Computed values

Formula, System, Theory, Remark, Result
H interstitial in amorphous InGaZnO4 (cooling rate 3 K/ps), -, HISS, "a learned potential made the glass; not checked against measurements; some of its traps are shallow in r2SCAN, and may ionise in a larger cell", site-to-site standard deviation of the energy difference between the OH configuration with two adjacent trapped electrons and the hydride configuration (q = -1) 0.42 eV
hydroxylated (-111) surface of monoclinic HfO2 with 2.3 terminal and 2.3 bridging OH groups per nm², "N atom (in C6H18N3Zr; bonded to 2 C and Zr) of the adsorbed product of the step O-H* + Zr(NMe2)4 → O-Zr(NMe2)3* + HNMe2, at a coverage of 0.76/nm²", PBEsol ΔSCF on r2SCAN+rVV10 geometries, "its lab check passed, but had no case like this; the product may have lower forms", N 1s XPS binding energy referred to the vacuum level of the surface before adsorption and calibrated to a single measured peak 402.89 eV
bare Ru(0001), "reaction C4H10O3P* + H2O → BuPO3H2 + OH* at a full inhibitor layer of butylphosphonic acid (bound by BuPO3H2 → PC4H10O3* + ½ H2; 5.7 per nm²), 1.57 nm² cell, gas at 10 Pa", transition-state theory on rev-vdW-DF2//r2SCAN+rVV10, r2SCAN+rVV10 missed its lab check on layers' densities and losses; a higher saddle may lie on the way; a lower path may exist; includes a rearrangement of the surface, "Arrhenius activation energy of the reaction from the adsorbed state at 250 °C 1.76 eV; log10 of the first-order rate constant for reaction of the adsorbed species, in s⁻¹, at 250 °C -3.6"
first intermediate in the aqueous cleavage of the Si-As bond of Si(OH)3-AsH2 (a cluster model of arsenic-doped silicon) by F⁻, "3 further explicit waters, etchant at 1 mol/L, associative path; at this point: adduct", B3LYP-D4/C-PCM, -, length of the Si–As bond to the leaving group 2.406 Å; new-bond length d(Si–F) 1.773 Å; angle between the newly formed bond and the leaving-group bond 87 °